Ga5P2Sb3 (Imm2) by PET-OMAD-S (machine-learned potential) → polycrystalline shear modulus in the Voigt-Reuss-Hill approximation 33.22 GPa, VRH Young's modulus 83.72 GPa, ν (Hill average) 0.260, Vickers hardness (empirical model) 5.016 GPa, longitudinal wave speed cL in a polycrystal 4.435 km s⁻¹, polycrystalline transverse sound velocity 2.525 km s⁻¹